Calculated properties

formula  space group  system  theory  remark  result
α-cristobalite SiO2(101) surface with 4.9 single silanol groups per nm²  -  O atom (in C10H10LaO3; bonded to 2 O) of the adsorbed product of the step O-La(C5H5)2* + O3 → O-La(C5H5)(C5H5O3)* (earlier: LaCp3 binds at O-H and loses Cp as CpH), coverage 0.61 per nm²  HSE06 ΔSCF on r2SCAN+rVV10 geometries  its lab check passed, but had no case like this; the product may have lower forms; less sure, as electrons probably drifted into a level that the hole pulls down  O 1s core ionization energy (relative to the vacuum level of the surface with no adsorbate, calibrated using one experimental peak) 539.68 eV; ΔBE(O 1s) vs. the substrate peak 1.73 eV
the reaction Al(CH3)3F* → Al(CH3)2F* + CH3* on Al/Ru-terminated RuAl(110)  -  -  harmonic transition-state theory on optB88-vdW//rev-vdW-DF2  the same calculation in rev-vdW-DF2 missed its lab check on barriers  log10 of the reverse rate constant in s⁻¹ at 300 °C, per site at unit coverages 4.3
slab of Al0.25Ga0.75N with Si3N4-covered polar faces  -  N vacancy (charge -1; 4.0 Å into the amorphous Si3N4 from the interface at the N face (000-1) of Al0.25Ga0.75N; nearest its centre are Si at 1.3 Å, Si at 2.1 Å and N at 2.3 Å) in a stack  PBEsol on HSE06 geometries  atoms' shifts narrowly missed their lab check; one small model of the interface; a bond of the stack has broken  defect-induced initial-state N 1s CLS of a single atom at 2.8 Å from the centre of the defect -0.35 eV; initial-state contribution to the defect-induced N 1s binding-energy shift ΔEB of an individual atom 3.0 Å from the defect center (algebraically lower of 2 distinct shifts at that distance) -0.39 eV; defect-induced initial-state N 1s binding-energy shift averaged over 2 atoms 3.0 Å from the defect center (higher-valued of 2 site types at that distance) -0.25 eV; defect-induced initial-state Si 2p CLS of a single atom at 3.0 Å from the centre of the defect -1.59 eV; initial-state contribution to the defect-induced Si 2p binding-energy shift ΔEB of an individual atom 3.1 Å from the defect center (algebraically lower of 2 distinct shifts at that distance) -0.36 eV; defect-induced initial-state Si 2p binding-energy shift for one atom 3.1 Å from the defect center (higher-valued of 2 site types at that distance) -0.12 eV
gaseous Zr(tBu)(OMe)3  -  name: (tert-butyl)trimethoxozirconium  binary-encounter-Bethe (BEB) theory on Hartree-Fock orbitals with an ωB97M-V threshold  not checked against measurements  electron-impact total ionization cross section (TICS) at 50 eV 25.7 Å²; electron-impact total ionization cross section (TICS) at 70 eV 27.7 Å²; electron-impact total ionization cross section (TICS) at 100 eV 27.5 Å²; electron-impact total ionization cross section (TICS) at 200 eV 22.3 Å²; electron-impact total ionization cross section (TICS) at 500 eV 13.3 Å²; electron-impact total ionization cross section (TICS) at 1000 eV 8.13 Å²
Be-doped antipolar orthorhombic Pbca Hf0.5Zr0.5O2 with 3.12% Be on the cation sites and 1.56% charge-compensating O vacancies on the O sites  -  clamped to the polar phase's (111) plane at +2% biaxial strain, in its own lowest orientation, one quasi-random Zr16Hf15BeO63 cell  r2SCAN+rVV10  not checked against measurements  pseudocubic lattice parameter, shortest axis 5.067 Å; intermediate axis length of the pseudocubic unit cell 5.117 Å; longest pseudocubic lattice constant 5.295 Å
interstitial C near the SiO2 interfaces with the +c and −c polar faces of 4H-SiC (interface model 3)  -  1.5 Å into the 4H-SiC from interface 1, the Si face, (0001), of 4H-SiC against SiO2, bonded to 2 C + 1 Si at charge +2, bonded to 1 C + 3 Si at charge -2  HSE06  one site in one model; its depth differs with its charge; this method missed its lab check; includes rebonding  Franck–Condon level for -2 → -1 above the valence band top of 4H-SiC 2.14 eV; structural relaxation energy after vertical charging, q = -2 to q = -1 0.93 eV; ΔQ (-1/-2) 4.0 amu^½ Å
ZrO2:(Sr,Ta) in the polar Pca2₁ phase, on 3.12% and 6.25% of cation sites respectively  -  stress-free, one quasi-random Zr29Ta2SrO64 cell, uniform polarization reversal with the polar and spacer layers swapping roles  r2SCAN+rVV10  -  mean anion displacement between the two polarization states, relative to the cations 0.576 Å; effective charge of an anion over its travel -1.97 e
bare Ge(100) p(2×2) surface with tilted dimers  -  F atom (bonded to Ge of the surface; one of 3 alike) of reacted ClF3 (split into Cl (on Ge) and 3 × F (on Ge)), coverage 0.78 per nm²  PBEsol ΔSCF on r2SCAN+rVV10 geometries  not checked against measurements; other products may be lower  F 1s core-level shift vs. the mean of the 3 F atoms bonded to Cl in gas-phase ClF3 -4.39 eV
a bilayer of boron phosphide on MoSSe (S-Mo-Se from the bottom) sliding from AbA Bc to AbA Ca stacking  -  sites lettered from the bottom, anions in capitals, strained to a common lattice  r2SCAN+rVV10  not checked against measurements; only one of the two stackings is stable, so it can't switch  change in the electrostatic potential rise from the vacuum below to the vacuum above -0.4 mV; switchable 2D polarization (half the absolute change in out-of-plane dipole moment per unit area) 0.002 pC/m
Ga2O3 in the amorphous phase  -  O atom (bonded to 3 Ga; 3.96 Å from the defect) at interstitial H (charge -1; as H on metal; nearest metals Ga at 1.6 Å, Ga at 2.5 Å, Ga at 3.0 Å, Ga at 3.2 Å and Ga at 3.3 Å)  r²SCAN  not checked against measurements; a learned potential made the glass; usually not the lowest form at this charge; includes a lasting rearrangement of the glass; without the cell's charged background, about 0.2 eV higher per unit of positive charge; with the core hole its sign may differ  initial-state chemical shift of the O 1s binding energy from its mean in the defect-free film 0.06 eV; ΔEB(O 1s, initial state) with respect to the same site in the defect-free cell -0.41 eV
amorphous Si3N4 with one added Sb atom  -  charge 0, mean over cells' lowest sites  HSE06 on r2SCAN geometries  not checked against measurements; a learned potential made the glass; charge or spin leaves the guest in some cells; the guest binds to a flaw of the glass in some cells  solution energy referenced to the isolated Sb atom 0.67 eV
bare wurtzite ZnO(10-10)  -  surface O atom (bonded to 2 Zn, and to Cl of the adsorbate; level with the adsorbate-free surface's top heavy atom) beside reacted ClF3 (split into ClF2 (on O and Zn) and F (on Zn)), coverage 0.75 per nm²  PBEsol ΔSCF on r2SCAN+rVV10 geometries  its lab check passed, but had no case like this; other products may be lower; less sure, as electrons probably drifted into a level that the hole pulls down  O 1s core ionization energy (relative to the vacuum level of the surface with no adsorbate, calibrated using one experimental peak) 538.43 eV; ΔBE(O 1s) vs. the substrate peak 2.82 eV
an O dangling bond (backed by one Si) with added OH near the interface of SiO2 on Si0.75Ge0.25(001) strained to Si  -  5.4 Å into the amorphous SiO2 from interface 1  HISS  one site in one model; the site was built around H, so may be tight; a lower structure may be missing; not checked against measurements  E_bind (> 0 for bound) with respect to free OH•, EF at VBM(Si0.75Ge0.25) 1.88 eV; passivation energy relative to a free OH radical (positive for binding), mid-gap Fermi level in Si0.75Ge0.25 1.29 eV; binding energy (bound if positive) w.r.t. the free OH radical, n-type limit with EF at the CBM of Si0.75Ge0.25 0.70 eV
amorphous GeS2  -  one Cl2 molecule, at one cell's bottleneck, centred 2.29 Å from the nearest atom of the undisturbed glass, closest contact Cl to S 2.82 Å  rev-vdW-DF2 on r2SCAN+rVV10 geometries  not checked against measurements; a learned potential made the glass; for the intact gas, which may also react with the glass  activation energy of permeability (peak of the lowest-barrier path across the glass, gas-phase reference) 0.97 eV; energy barrier for diffusion along the easiest path through the glass (highest point minus lowest-energy site) 1.55 eV
single Cl-for-O substitution in an amorphous InGaZnO4 model obtained by cooling at 270 K ps⁻¹  -  at an O site originally bonded to Ga at 1.83 Å, Zn at 2.02 Å, In at 2.14 Å, In at 2.21 Å  HISS  a learned potential made the glass; not checked against measurements; one site in one model  Fermi level, counted upwards from the conduction band minimum, at which the ion takes two electrons and parts into a neutral O vacancy and a distant ion (charge +1) -0.62 eV
gas-phase ligand-exchange reaction Rh(acac)(1,5-cod) + SiH2I2 → Rh(1,5-cod)I + SiH2IOC(CH3)(CHC(CH3)(O))  -  acac: acetylacetonate, cod: 1,5-cyclooctadiene  ωB97M-V//ωB97X-D3(BJ)  not checked against measurements  heat of reaction ΔH at 298 K 25.3 kJ/mol; ΔG of reaction at 100 °C and 1 bar 15.6 kJ/mol; ΔG of reaction at 200 °C and 1 bar 13.1 kJ/mol; ΔG of reaction at 300 °C and 1 bar 10.6 kJ/mol; ΔG of reaction at 400 °C and 1 bar 8.2 kJ/mol
H3PO4-assisted hydrolysis of the Si-O bond of Si(CH2NH2)(OH)2-OSiH3 in water (cluster model of a low-k film or silane monolayer)  -  3 further explicit waters, etchant at 1 mol/L, associative path  LC-ωPBE-D3(BJ)/SMD//B3LYP-D4  this method missed its lab check  Gibbs energy ΔG of the post-reactive complex relative to the reactants at infinite separation (25 °C) -14.5 kJ/mol
Rh  Fm-3m  cleavage along a (111) plane doped with Bi at Rh sites, 4.0 Bi per nm² or 1 per 4 primitive cells of the plane, neutral cell, cut between atomic planes 2.19 Å apart  RPBE on rescaled r2SCAN geometries  not checked against measurements  rigid ΔW_sep per Bi atom (doped minus pure crystal) -1.62 eV; σ_max of the rigid traction–separation curve (estimated at the r²SCAN peak position) 21.8 GPa; peak traction change Δσ_max/σ_max,0 relative to the pure crystal (estimated at the r²SCAN peak opening) -26.8 %
amorphous ternary oxide containing gallium and zinc in a mole ratio of 2 to 1  -  Ga atom (with a share of the trapped electrons; neighbours O at 1.85, 2.00 and 2.00 Å; nearest metal Ga at 2.47 Å; 1.76 Å from the defect) at an O vacancy with one H 3.5 Å away (charge -1; as H on metal; the missing O was bonded to 2 Ga and 1 Zn; the metals nearest to the vacant site are Ga at 1.3 Å, Ga at 1.8 Å, Zn at 2.1 Å, Ga at 3.2 Å and Ga at 3.5 Å)  HSE06 ΔSCF on r2SCAN geometries  not checked against measurements; a learned potential made the glass; metals trap two of the electrons; without the cell's charged background, about 0.2 eV higher per unit of positive charge  ΔEB(Ga 2p) with respect to the pristine-film Ga average -0.44 eV
a-In–Ga–Zn–O with cation ratio In:Ga:Zn = 2:1:3  -  O atom (bonded to 1 In, 1 Ga and 2 Zn; to 1 In, 1 Ga and 3 Zn without the defect; 3.12 Å from the defect) at an O vacancy holding two H (charge +2; as one H on metal and a hydroxyl; the missing O was bonded to 2 In and 2 Zn; nearest metals In at 2.1 Å, In at 2.2 Å, Zn at 2.6 Å, Zn at 3.1 Å and Zn at 3.2 Å)  HSE06 on r2SCAN geometries  such values missed their lab check; a learned potential made the glass  ¹⁷O NMR quadrupolar coupling parameter C_Q 0.75 MHz
elementary step CH2CH* + O* → CH2C* + OH* on Ir(100)  -  -  r2SCAN+rVV10//rev-vdW-DF2  the same calculation in rev-vdW-DF2 missed its lab check  transition-state energy relative to the separately adsorbed reactants 0.82 eV
Si-I  -  Zn–Si complex (Zn(Si)–Si(i)), net spin 0 μB at charge +2 and 1 μB at charge +1  r2SCAN + one-dimensional multiphonon theory with HSE06 coupling  it has rearranged away from the named sites; other routes probably dominate; such values missed their lab check badly, and real capture can be far faster  hole capture cross section by direct multiphonon emission at 300 K for the defect in charge state +1 1e-19 cm²
amorphous ternary oxide containing indium and gallium in a mole ratio of 1 to 5  -  O atom (bonded to 1 In and 2 Ga; 2.44 Å from the defect) at an O vacancy with one H 3.0 Å away (charge -1; as H on metal; the missing O was bonded to 3 Ga; the metals nearest to the vacant site are Ga at 1.4 Å, Ga at 1.7 Å, Ga at 2.2 Å, Ga at 3.5 Å and Ga at 3.5 Å)  r²SCAN  such values missed their lab check; a learned potential made the glass; metals trap two of the electrons, and in HSE06 such forms are almost never as stable as charge +1; includes a lasting rearrangement of the glass  ¹⁷O NMR quadrupolar coupling parameter C_Q 4.58 MHz; electric field gradient asymmetry parameter 0.03
diamond(111), with one H on each top C atom  -  etch step (*C)3CH + Cl(g) → (*C)3C• + HCl(g) (Cl• taking H), 0.88 nm² cell  RPBE//r2SCAN+rVV10  not checked against measurements; the gas has taken charge in one state, which semilocal DFT tends to put too low; without the halogen atom's spin-orbit coupling  pre-reaction adsorption energy, negative for a bound state -1.07 eV
HfO2(001) (monoclinic, fluorinated, bridging F: 7.6 nm⁻²)  -  N atom (bonded to 3 F, and to Hf of the surface) of intact adsorbed NF3, coverage 0.95 per nm²  PBEsol ΔSCF on r2SCAN+rVV10 geometries  not checked against measurements; one of several forms of this termination; the surface is metastable, as it has a lower form; at best metastable, as a reacted form is lower; less sure, as electrons probably drifted into a level that the hole pulls down  N 1s binding energy shift relative to N bonded to 3 F in gas-phase NF3 -0.67 eV
clean TiN(100) slab  -  surface Ti atom (bonded to 5 N, and to Cl of the adsorbate; 0.1 Å below the adsorbate-free surface's top heavy atom; one of 2 alike) beside reacted SiMe2Cl2 (split into C2H6ClSi (on Ti) and Cl (on Ti)), coverage 0.86 per nm²  r2SCAN ΔSCF on r2SCAN+rVV10 geometries  its lab check passed, but had no case like this; its calibration, in a metal, may not carry over; other products may be lower  Ti 2p3/2 binding energy (referenced to the Fermi level, calibrated to one measured line) 454.96 eV
single O atom inserted into amorphous W64B20N16  -  mean over cells  r²SCAN  not checked against measurements; an unconverged hop may be higher; a learned potential made the glass  zero-point correction to the activation energy of permeation (from triplet O2 gas) 0.02 eV
the reaction W(C6H6)2(g) + 2 SiH4(g) → WSi2(s) + 2 C6H6(g) + 4 H2(g)  -  -  CCSD(T) with measured sublimation enthalpies and rev-vdW-DF2's formation energy of the solid  -  reaction enthalpy at 298 K -3.77 eV
In2O3 in the amorphous phase  -  defect-free  HSE06 on r2SCAN geometries  such values missed their lab check, which had only other elements; a learned potential made the glass  ¹¹⁵In C_Q magnitude averaged over sites and over 7 quenched models 207 MHz; mean absolute ¹¹⁵In quadrupolar coupling constant C_Q (minimum of 7 quenched samples) 200 MHz; ¹¹⁵In NMR quadrupolar coupling C_Q (mean absolute value, maximum over 7 melt-quench models) 214 MHz; 1σ sample-to-sample spread in the mean absolute ¹¹⁵In quadrupolar coupling constant C_Q across 7 quenched samples 5 MHz
non-crystalline Al2O3 with OH, rearranged, then with added HF at an areal density of 5.4 nm⁻²  -  recoil ejection of AlF2 from the surface, kick along the outward normal to the group AlF2 as a whole, which has 2 Al-O and 1 Al-F bonds to the surface and whose Al lies 1.29 Å below the highest atom, 1.11 nm² cell at 0 K, one trajectory after a recoil of 10.2 eV, the departing fragment being the kicked atoms with any ligands that hung on them, less any that have broken away  r2SCAN molecular dynamics  may be off, as the trajectory didn't conserve energy well; a learned potential made the glass  F_restore on the departing fragment, t = 10.3 fs 3.92 eV/Å; F_restore on the departing fragment, t = 20.8 fs 4.49 eV/Å; F_restore on the departing fragment, t = 32.8 fs 4.62 eV/Å; F_restore on the departing fragment, t = 47.8 fs 1.37 eV/Å; F_restore on the departing fragment, t = 65.8 fs 3.82 eV/Å; F_restore on the departing fragment, t = 98.17 fs 0.22 eV/Å
Hf0.5Zr0.5O2(001) thin-film capacitor (monoclinic P21/c phase, Ir(110) electrodes, short-circuited)  -  8 cation planes thick, ordered alloy, clamped to the polar phase's lattice, twofold axis a along the polar phase's long axis, fcc Ir strained to fit the film, abrupt single-domain model  r2SCAN+rVV10  the same calculation in HSE06 missed its lab check  average electron Schottky barrier of the top and bottom interfaces 2.08 eV; hole injection barrier averaged over the top and bottom electrodes 2.29 eV
Ge4La3Rh4  Immm  r2SCAN structure, axes a < b < c  LAK  -  Fermi velocity averaged over the Fermi surface 3.88 ×10⁵ m/s